DFT results

r²SCAN run on InGaZnO4 in the amorphous state, In atom (neighbours O at 2.10, 2.17, 2.21, 2.30 and 2.57 Å; nearest metal Zn at 3.05 Å; 1.95 Å from the defect) with the most spin in its sphere at an O vacancy holding one H (charge 0; as H on metal; the missing O was bonded to 2 In and 1 Zn; nearest metals In at 2.0 Å, In at 2.0 Å, Zn at 2.2 Å, Ga at 2.9 Å and Ga at 3.0 Å) (remark: not checked against measurements; a learned potential made the glass; it may ionize in a larger cell; this method's Ga and In couplings were 30 to 70% too small in two measured radicals; the isotropic part lacks core polarization; this form is never the stable one in HSE06) finished: isotropic ¹¹⁵In hyperfine coupling = 2542 MHz, principal ¹¹⁵In hyperfine value (smallest in size) = 2477 MHz, principal ¹¹⁵In hyperfine value (middle in size) = 2482 MHz, principal ¹¹⁵In hyperfine value (largest in size) = 2667 MHz